Computed values

Hf2V5Ni3 (P2/m) by r²SCAN -> E_form -0.14 eV per atom
La2GeS (R-3m) by r²SCAN+rVV10 -> E_form -1.72 eV per atom
WGaSi (Fdd2) by r²SCAN -> E_form -0.08 eV per atom
ScIn5S4 (P6_3/mmc) by r²SCAN+rVV10 -> E_form -0.79 eV per atom
BiMoO4 (P21/c) by r²SCAN+rVV10 -> E_form -1.85 eV per atom
Co2Sn5 (C2/c) by r²SCAN -> E_form 0.18 eV per atom
CuBiSb2 (P4/nmm) by r²SCAN+rVV10 -> E_form 0.13 eV per atom
ScIn3S6 (C2/m) by r²SCAN+rVV10 -> E_form -1.09 eV per atom